Simulation summary

an interstitial O2 molecule in amorphous In-Zn oxide (In:Zn = 1:2) | DD-PBE0 (remark: a learned potential made the glass; not checked against measurements, and a related check on crystals missed) | standard deviation over sites beside voids of the effective correlation energy U 0.45 eV
molecular O$_2$ interstitial defect in a-InGaZnO$_4$ cooled at a rate of 3 K ps⁻¹ | HSE06 (remark: a learned potential made the glass; not checked against measurements, and a related check on crystals missed) | standard deviation over sites beside voids of the effective correlation energy U 0.25 eV
O$_2$ molecule at an interstitial site in amorphous InGaZnO with an In:Ga:Zn ratio of 1:1:2 | HISS (remark: a learned potential made the glass; not checked against measurements, and a related check on crystals missed) | standard deviation over sites beside voids of the effective correlation energy U 0.55 eV
amorphous In-Zn-O (In:Zn = 1:1) containing one interstitial O$_2$ molecule | r²SCAN (remark: a learned potential made the glass; not checked against measurements, and a related check on crystals missed; the sites that gave a value needn't be typical) | standard deviation over sites beside voids of the effective correlation energy U 0.26 eV
O$_2$ molecule at an interstitial site in amorphous InGaZnO with an In:Ga:Zn ratio of 3:2:1 | HISS (remark: a learned potential made the glass; not checked against measurements, and a related check on crystals missed) | standard deviation over sites beside voids of the effective correlation energy U 0.46 eV
O$_2$ molecule at an interstitial site in amorphous InGaZnO with an In:Ga:Zn ratio of 1:1:4 | HISS (remark: a learned potential made the glass; not checked against measurements, and a related check on crystals missed) | standard deviation over sites beside voids of the effective correlation energy U 0.44 eV
O$_2$ molecule at an interstitial site in amorphous InGaZnO with an In:Ga:Zn ratio of 1:2:1 | HISS (remark: a learned potential made the glass; not checked against measurements, and a related check on crystals missed) | standard deviation over sites beside voids of the effective correlation energy U 0.39 eV
amorphous In-Ga-O (In:Ga = 1:1) containing one interstitial O$_2$ molecule | HSE06 (relaxed in HSE06) (remark: a learned potential made the glass; not checked against measurements, and a related check on crystals missed) | standard deviation over sites beside voids of the effective correlation energy U 0.52 eV
O$_2$ molecule at an interstitial site in amorphous InGaZnO with an In:Ga:Zn ratio of 1:3:2 | DD-PBE0 (remark: a learned potential made the glass; not checked against measurements, and a related check on crystals missed) | standard deviation over sites beside voids of the effective correlation energy U 0.46 eV
amorphous In-Zn-O (In:Zn = 1:3) containing one interstitial O$_2$ molecule | DD-PBE0 (remark: a learned potential made the glass; not checked against measurements, and a related check on crystals missed) | standard deviation over sites beside voids of the effective correlation energy U 0.39 eV
O$_2$ molecule at an interstitial site in amorphous InGaZnO with an In:Ga:Zn ratio of 3:1:2 | HISS (remark: a learned potential made the glass; not checked against measurements, and a related check on crystals missed) | standard deviation over sites beside voids of the effective correlation energy U 0.73 eV
O$_2$ molecule at an interstitial site in amorphous InGaZnO with an In:Ga:Zn ratio of 1:3:6 | DD-PBE0 (remark: a learned potential made the glass; not checked against measurements, and a related check on crystals missed) | standard deviation over sites beside voids of the effective correlation energy U 0.40 eV